Compound & Symmetry & System & Method & Remark & Result \\
\hline
intermetallic ScCu$_4$Cd & F$\bar{4}$3m, No. 216 & (110)-plane biaxial strain: +2.4%, cell clamped out of plane & DFT-r2SCAN & without LO-TO splitting & highest optical phonon frequency at Γ 275 1/cm \\
Pt2Mo-type MoNi$_2$ & Immm, No. 71 & - & r2SCAN-L & - & DOS within ~0.2 eV of E$_F$ 0.735 states/eV per atom; average Fermi velocity 3.775 10⁵ m/s \\